Simulation summary

Crystal  Case  Theory  Smallest distance between an copper atom and any molybdenum atom [angstrom]  Copper solute charge by Bader partitioning [e]  Δδn (normal expansion, relative to clean GB) [angstrom]
Cu at the Σ11 (113)[1-10] symmetric tilt grain boundary in bcc Mo  substituting for Mo, 1.01 solute atoms per nm²  r2SCAN  2.49  -0.65  -0.05